First-principles data

Task: estimate the HISS result for As on Ga's site near the interface of Al2O3 on As-terminated In0.5Ga0.5As(001) (5.4 Å into the In0.5Ga0.5As from interface 2, the lower As-terminated (001) face of In0.5Ga0.5As against Al2O3, at a site bonded to 4 As) (remark: one site in one model; the same calculation in HSE06 missed its lab check).
Answer: (+2/+1) charge transition level above the VBM of In0.5Ga0.5As 0.17 eV and (+1/0) charge transition level above the VBM of In0.5Ga0.5As 0.45 eV